First-principles data

Q: What does DFT-PBE give for Ge2N2O (Cmc2_1) (biaxially strained by +1.6% in the (001) plane)?
A: The energy relative to the unstrained cell is 4.499 meV/atom and the mean in-plane stress, positive in tension is 3.188 GPa.